DFT results

[r²SCAN+rVV10] hydroxylated (101) face of α-cristobalite SiO2 with 4.9 OH nm⁻² present as single silanols, band of the O-H stretch of weakly hydrogen-bonded OH bonded to Si (the higher in wavenumber of 2 such; 2 modes per cell) at the reacting site before the step O-SiMe3* + HfCl4 → O-HfCl3* + SiMe3Cl (earlier: SiMe3(NMe2) binds at O-H and loses NMe2 as HNMe2), in-plane cell area of 1.6 nm² (remark: not checked against measurements): infrared intensity (per cell, field normal to the surface) = 2.1 km/mol